Ga6Cu3Co (P3m1), (0001) face; r²SCAN (remark: on the first side of (0001), next to Ga); r2SCAN activation energy for NH3 dissociation from the gas phase: 0.17 eV; DFT-r2SCAN reaction barrier for NH3 dissociation from the adsorbed molecular precursor: 1.16 eV; ETS(NH3 dissociation, r²SCAN): 0.171 eV; final-state energy for NH3 dissociation onto adjacent sites (r2SCAN): -0.63 eV
Ba2AlGe2 (C2/m), (001) surface; r²SCAN (remark: on (001), N next to Ba, H to Ba and Ge); r2SCAN activation energy for NH3 dissociation from the gas phase: 0.36 eV; DFT-r2SCAN reaction barrier for NH3 dissociation from the adsorbed molecular precursor: 0.95 eV; ETS(NH3 dissociation, r²SCAN): 0.355 eV; final-state energy for NH3 dissociation onto adjacent sites (r2SCAN): -1.03 eV
Ni2Ta4C (Fd-3m), (1 1 1) face; r²SCAN (remark: on the TaNi side of (111), with the saddle 0.77 eV below the gas); r2SCAN activation energy for NH3 dissociation from the gas phase: 0.00 eV
Be3Co4Ge (P4/mmm), (1 1 2) face; r²SCAN (remark: on (112), with the saddle 0.11 eV below the gas); r2SCAN activation energy for NH3 dissociation from the gas phase: 0.00 eV
GdMnB4 (Pbam), (211) surface; r²SCAN (remark: on (211), with the saddle 0.29 eV below the gas); r2SCAN activation energy for NH3 dissociation from the gas phase: 0.00 eV
Hf3ZrO (C2/m), (001) surface; r²SCAN (remark: on (001), with the saddle 0.66 eV below the gas); r2SCAN activation energy for NH3 dissociation from the gas phase: 0.00 eV
Cu2InGaO4 (P-3m1), (10-10) surface; r²SCAN (remark: on (10−10), with the saddle 0.36 eV below the gas); r2SCAN activation energy for NH3 dissociation from the gas phase: 0.00 eV
Ni2TaGa (Fm-3m), (110) surface; r²SCAN (remark: on (110), with the saddle 0.67 eV below the gas); r2SCAN activation energy for NH3 dissociation from the gas phase: 0.00 eV
Zr2CdIn3 (Cmmm), (010) surface; r²SCAN (remark: on the ZrIn side of (010), next to Zr); r2SCAN activation energy for NH3 dissociation from the gas phase: 0.12 eV; DFT-r2SCAN reaction barrier for NH3 dissociation from the adsorbed molecular precursor: 1.26 eV; ETS(NH3 dissociation, r²SCAN): 0.116 eV; final-state energy for NH3 dissociation onto adjacent sites (r2SCAN): -1.10 eV
Ni6HfSi4 (R-3m), (01-12) face; r²SCAN (remark: on (01−12), N next to Si, H to Ni); r2SCAN activation energy for NH3 dissociation from the gas phase: 0.40 eV; DFT-r2SCAN reaction barrier for NH3 dissociation from the adsorbed molecular precursor: 0.99 eV; ETS(NH3 dissociation, r²SCAN): 0.402 eV
AlFe8TaZr2 (R3m), (0001) face; r²SCAN (remark: on the Fe side of (0001), with the saddle 0.08 eV below the gas); r2SCAN activation energy for NH3 dissociation from the gas phase: 0.00 eV
Ti6CN2 (P4_2/mnm), (1 1 0) face; r²SCAN (remark: on (110), with the saddle 0.98 eV below the gas); r2SCAN activation energy for NH3 dissociation from the gas phase: 0.00 eV
Sr2LiGe2 (C2/m), (2 0 -1) face; r²SCAN (remark: on (20−1), with the saddle 0.05 eV below the gas); r2SCAN activation energy for NH3 dissociation from the gas phase: 0.00 eV
Hf3Sb (I-4), (1 1 0) face; r²SCAN (remark: on (110), with the saddle 0.68 eV below the gas); r2SCAN activation energy for NH3 dissociation from the gas phase: 0.00 eV
Zn3LaGe (Cmcm), (0 1 0) face; r²SCAN (remark: on the Ge side of (010), N next to La, H to Ge and La); r2SCAN activation energy for NH3 dissociation from the gas phase: 0.12 eV; DFT-r2SCAN reaction barrier for NH3 dissociation from the adsorbed molecular precursor: 0.88 eV; ETS(NH3 dissociation, r²SCAN): 0.119 eV; final-state energy for NH3 dissociation onto adjacent sites (r2SCAN): -0.96 eV
FeAlSi (I4mm), (100) surface; r²SCAN (remark: on (100), N next to Al, H to Fe); r2SCAN activation energy for NH3 dissociation from the gas phase: 0.05 eV; DFT-r2SCAN reaction barrier for NH3 dissociation from the adsorbed molecular precursor: 0.92 eV; ETS(NH3 dissociation, r²SCAN): 0.054 eV
Al9Nb3Ti4 (P4/mmm), (1 0 1) face; r²SCAN (remark: on the Ti2NbAl5 side of (101), with the saddle 0.39 eV below the gas); r2SCAN activation energy for NH3 dissociation from the gas phase: 0.00 eV
HoCo2Ga3 (Cmcm), (100) surface; r²SCAN (remark: on the HoGa side of (100), with the saddle 0.38 eV below the gas); r2SCAN activation energy for NH3 dissociation from the gas phase: 0.00 eV
Er6CoTe2 (Amm2), (011) surface; r²SCAN (remark: on the first side of (011), with the saddle 0.30 eV below the gas); r2SCAN activation energy for NH3 dissociation from the gas phase: 0.00 eV
Ho6P5 (C2/m), (131) surface; r²SCAN (remark: on (131), with the saddle 0.14 eV below the gas); r2SCAN activation energy for NH3 dissociation from the gas phase: 0.00 eV
Mg4In (P21/m), (010) surface; r²SCAN (remark: on (010), next to Mg); r2SCAN activation energy for NH3 dissociation from the gas phase: 0.82 eV; DFT-r2SCAN reaction barrier for NH3 dissociation from the adsorbed molecular precursor: 1.50 eV; ETS(NH3 dissociation, r²SCAN): 0.825 eV; final-state energy for NH3 dissociation onto adjacent sites (r2SCAN): -0.97 eV
Ca9Sn3O2 (P-3m1), (0001) surface; r²SCAN (remark: on (0001), with the saddle 0.40 eV below the gas); r2SCAN activation energy for NH3 dissociation from the gas phase: 0.00 eV
AlCuEr2 (P4/mmm), (1 1 0) face; r²SCAN (remark: on (110), with the saddle 0.37 eV below the gas); r2SCAN activation energy for NH3 dissociation from the gas phase: 0.00 eV
Co2CaSi3 (Cmcm), (1 0 0) face; r²SCAN (remark: on the CaSi side of (100), with the saddle 0.16 eV below the gas); r2SCAN activation energy for NH3 dissociation from the gas phase: 0.00 eV